DFT results

At the DFT (LDA) level, Fe4CoNi intermetallic [Pm, #6] (remark: doubtful: it includes the strain energy of another functional's geometry) shows a ΔE_f of 0.1 eV per atom.
According to MACE-MPA-0 (machine-learned potential), the molybdenum palladium germanide MoPdGe [P4/nmm, #129] has a ΔE_f of -0.2 eV per atom.
According to DFT (PBEsol), the hafnium zirconium sulfide HfZr3S8 [C2/m, #12] has a ΔE_f of -1.4 eV per atom.
At the PET-MAD-S 1.6+D3(BJ) (machine-learned potential) level, Cd2Hg2SeTe3 [Cm, #8] shows a ΔE_f of -0.4 eV per atom.
At the DFT (PBEsol) level, RuAg [Cmmm] shows a ΔE_f of 0.6 eV per atom.
At the PET-OMat-S (machine-learned potential) level, the niobium molybdenum nitride Nb3Mo2N5 [C2/m, #12] shows a ΔE_f of -0.7 eV per atom.
According to DFT (PBE), the tin strontium titanium oxide SnSrTi2O6 [Amm2, #38] has a ΔE_f of -2.7 eV per atom.
According to DFT (r2SCAN), Mg2BiSb3O12 [Cmm2, #35] has a ΔE_f of -1.8 eV per atom.
At the DFT (PBE) level, SiTeH2 [P4/mmm, #123] shows a ΔE_f of 0.3 eV per atom.
At the vdW-DF2 level, LiPtGa2 [Fm-3m] shows a ΔE_f of -0.5 eV per atom.
According to DFT (PBEsol), In4Ga2N3As3 [Cm] (remark: doubtful: it includes the strain energy of another functional's geometry) has a ΔE_f of 0.0 eV per atom.
According to DFT (PBEsol), Li6CdCl8 [Fm-3m] has a ΔE_f of -1.7 eV per atom.
At the PBEsol+D3(BJ) level, In2AlGaN3As [Cm] (remark: doubtful: it includes the strain energy of another functional's geometry) shows a ΔE_f of -0.3 eV per atom.
At the DFT (r2SCAN) level, the zirconium titanium niobium silicide ZrTi2NbSi8 [Amm2, #38] (remark: doubtful: it includes the strain energy of another functional's geometry) shows a ΔE_f of -0.5 eV per atom.
According to DFT (PBE), the lead hafnium titanium oxide Pb2HfTiO6 [P4/mmm, #123] has a ΔE_f of -2.4 eV per atom.
According to DFT (PBEsol), InGa5N4As2 [Cm, #8] has a ΔE_f of -0.2 eV per atom.